Simulation summary

We ran DFT-PBEsol on PdGeBi [C2/m] and found that its volume is 21.8 Å³ per atom.
We ran DFT-HSE06 on CuSn2GaO4 [C2/m] and found that its shortest distance between two atoms is 1.875 Å.
When the (100) surface of CaGa2Al2 [P4/nmm] (8.6 Å film) is calculated with DFT-r2SCAN, the work function is 3.98 eV.
When the (010) BaMo2F8 surface [Immm] (thickness t = 8.3 Å) is calculated with DFT-r2SCAN (remark: not the ground state), the magnetic moment is 0.55 μB per atom.
When neutral V_Ba (14-fold site) in ordered Ba0.75Sr0.25Mg [P4/mmm] (32-atom host supercell) is calculated with DFT-r2SCAN, the mean outward shift of the defect site's first shell of neighbours is -0.404 Å and the largest shift of a host atom is 0.794 Å.
When neutral V_Pd (site 2 of 3) in Ba2ScPd4Sb3 [P-4m2] (30-atom supercell, referenced to the pure elements) is calculated with r2SCAN+SOC (remark: doubtful: it includes the strain energy of another functional's geometry), the formation energy is 0.96 eV.
When K2AgCuF6 [I4/mmm] is calculated with DFT-r2SCAN, the lattice constant a is 5.882 Å and the lattice constant c is 8.318 Å.
When the (110) TiTaNbIr surface [F-43m] (thickness t = 6.7 Å) is calculated with DFT-PBEsol, the density of states within about 0.2 eV of the Fermi level is 1.177 states/eV per atom.
When the (100) LaPdCuSn2 surface [P4/nmm] (thickness t = 4.5 Å) is calculated with r2SCAN+rVV10, the work function is 4.21 eV.
When neutral V_Se (site 1 of 5) in ordered TaWS1.5Se2.5 [P3m1] (48-atom supercell, referenced to the pure elements) is calculated with PET-OMat-S (machine-learned potential) (remark: doubtful: it includes the strain energy of another functional's geometry), the formation energy is 3.10 eV.
We ran r2SCAN+D3(BJ)-ATM on Sn5Ge4Si [Cm] and found that its density of states within about 0.4 eV of the Fermi level is 0.037 states/eV per atom.
When neutral V_Ru (4-fold site) in Nb3Ru5B2 [P4/mbm] (40-atom supercell, referenced to the pure elements) is calculated with r2SCAN+rVV10, the formation energy is 2.92 eV.